Calculated properties

tetragonal MoZrCN (space group P4/mmm), in the HfZrCN lattice; DFT (r2SCAN); elastic constant C13 90.20 GPa; elastic constant C33 442.8 GPa; elastic constant C44 117.0 GPa; Poisson's ratio (Hill average) 0.221; longitudinal speed of sound in a polycrystal 7.307 km/s; transverse speed of sound in a polycrystal 4.372 km/s
tetragonal PbGeO2 (space group P4mm); rev-vdW-DF2; elastic constant C13 17.51 GPa; elastic constant C33 40.65 GPa; elastic constant C44 18.97 GPa; Poisson's ratio (Hill average) 0.299
trigonal B2NP (space group P3m1); DFT (PBE); elastic constant C13 55.30 GPa; elastic constant C33 642.2 GPa; elastic constant C44 166.7 GPa
tetragonal TaVC2 (space group P4/mmm); DFT (PBE); elastic constant C13 128.9 GPa; elastic constant C33 669.2 GPa; elastic constant C44 177.0 GPa
trigonal CdZn3SeTe3 (space group P3m1); DFT (r2SCAN); elastic constant C13 28.84 GPa; elastic constant C33 98.75 GPa; elastic constant C44 17.70 GPa; Poisson's ratio (Hill average) 0.310; longitudinal speed of sound in a polycrystal 3.712 km/s; transverse speed of sound in a polycrystal 1.948 km/s
trigonal ordered Hg0.25Mg0.75S (space group P3m1); DFT (PBE); elastic constant C13 38.38 GPa; elastic constant C33 81.92 GPa; elastic constant C44 16.57 GPa; Poisson's ratio (Hill average) 0.350; longitudinal speed of sound in a polycrystal 4.744 km/s; transverse speed of sound in a polycrystal 2.280 km/s
CdZrO3 (space group R3c); DFT (PBEsol); elastic constant C13 127.4 GPa; elastic constant C33 206.9 GPa; elastic constant C44 69.72 GPa
rhombohedral SrMgS2 (space group R-3m); DFT (PBEsol); elastic constant C13 40.88 GPa; elastic constant C33 113.6 GPa; elastic constant C44 41.66 GPa; Poisson's ratio (Hill average) 0.261; longitudinal speed of sound in a polycrystal 5.774 km/s; transverse speed of sound in a polycrystal 3.283 km/s
rhombohedral ordered Ga0.5Al0.5P (space group R3m), in the GaAlAs2 lattice; DFT (r2SCAN); elastic constant C13 13.23 GPa; elastic constant C33 130.1 GPa; elastic constant C44 43.79 GPa; Poisson's ratio (Hill average) 0.146; longitudinal speed of sound in a polycrystal 6.368 km/s; transverse speed of sound in a polycrystal 4.101 km/s
trigonal GeSi11 (space group P3m1); DFT (PBEsol); elastic constant C13 42.93 GPa; elastic constant C33 188.8 GPa; elastic constant C44 55.11 GPa; Poisson's ratio (Hill average) 0.229; Vickers hardness (empirical estimate) 9.183 GPa; longitudinal speed of sound in a polycrystal 8.140 km/s
rhombohedral Be2Cd2SeTe3 (space group R3m); DFT (PBE); elastic constant C13 28.27 GPa; elastic constant C33 99.55 GPa; elastic constant C44 19.44 GPa; Poisson's ratio (Hill average) 0.293; longitudinal speed of sound in a polycrystal 3.752 km/s; transverse speed of sound in a polycrystal 2.031 km/s
Al2SbAs (space group P-4m2); DFT (LDA); elastic constant C13 49.13 GPa; elastic constant C33 96.85 GPa; elastic constant C44 44.61 GPa; Poisson's ratio (Hill average) 0.272; Vickers hardness (empirical estimate) 5.278 GPa; longitudinal speed of sound in a polycrystal 5.208 km/s
tetragonal ordered Ge0.1Si0.9 (space group I-4); DFT (PBEsol); elastic constant C13 60.53 GPa; elastic constant C33 153.0 GPa; elastic constant C44 73.17 GPa; Poisson's ratio (Hill average) 0.227; Vickers hardness (empirical estimate) 9.187 GPa; longitudinal speed of sound in a polycrystal 8.049 km/s
rhombohedral ordered In0.5Ga0.5S (space group R3m); DFT (LDA); elastic constant C13 17.33 GPa; elastic constant C33 43.98 GPa; elastic constant C44 14.18 GPa; Poisson's ratio (Hill average) 0.258
trigonal Ga2AlP2As (space group P3m1); DFT (PBE); elastic constant C13 33.33 GPa; elastic constant C33 153.0 GPa; elastic constant C44 40.91 GPa; Poisson's ratio (Hill average) 0.236; Vickers hardness (empirical estimate) 7.005 GPa; longitudinal speed of sound in a polycrystal 5.903 km/s
tetragonal ZrTaSi2 (space group P4/mmm); DFT (PBEsol); elastic constant C13 39.68 GPa; elastic constant C33 361.5 GPa; elastic constant C44 27.90 GPa; Poisson's ratio (Hill average) 0.320; longitudinal speed of sound in a polycrystal 5.381 km/s; transverse speed of sound in a polycrystal 2.769 km/s
trigonal ScGe2SbSe5 (space group P3m1); DFT (LDA); elastic constant C13 30.59 GPa; elastic constant C33 81.91 GPa; elastic constant C44 33.86 GPa
In2GaAlP4 (space group P-4m2); DFT (PBE); elastic constant C13 51.36 GPa; elastic constant C33 103.7 GPa; elastic constant C44 49.72 GPa; Poisson's ratio (Hill average) 0.264; Vickers hardness (empirical estimate) 5.838 GPa; longitudinal speed of sound in a polycrystal 5.500 km/s
hexagonal ordered Hg0.5Mg0.5S (space group P6_3mc); DFT (LDA); elastic constant C13 45.54 GPa; elastic constant C33 91.18 GPa; elastic constant C44 12.97 GPa; Poisson's ratio (Hill average) 0.385; longitudinal speed of sound in a polycrystal 4.038 km/s; transverse speed of sound in a polycrystal 1.746 km/s
tetragonal WRu2Co (space group P4/mmm); DFT (PBE); elastic constant C13 240.2 GPa; elastic constant C33 432.4 GPa; elastic constant C44 214.2 GPa; Poisson's ratio (Hill average) 0.272; longitudinal speed of sound in a polycrystal 6.123 km/s; transverse speed of sound in a polycrystal 3.429 km/s
Ag2CuIn (space group P4/mmm); DFT (PBEsol); elastic constant C13 92.54 GPa; elastic constant C33 135.5 GPa; elastic constant C44 42.88 GPa; Drude plasma energy (mean over directions) 8.496 eV; Drude plasma energy (in the basal plane) 8.604 eV; Drude plasma energy (along c) 8.275 eV
WAs (space group I41md); DFT (PBE); elastic constant C13 153.5 GPa; elastic constant C33 246.8 GPa; elastic constant C44 74.98 GPa
SrAl2ZrO6 (space group P4/mmm); DFT (PBE); elastic constant C13 106.4 GPa; elastic constant C33 345.9 GPa; elastic constant C44 142.2 GPa
tetragonal NaPb (space group P4/mmm); DFT (PBEsol); elastic constant C13 16.69 GPa; elastic constant C33 40.69 GPa; elastic constant C44 14.40 GPa; Poisson's ratio (Hill average) 0.276; longitudinal speed of sound in a polycrystal 2.617 km/s; transverse speed of sound in a polycrystal 1.455 km/s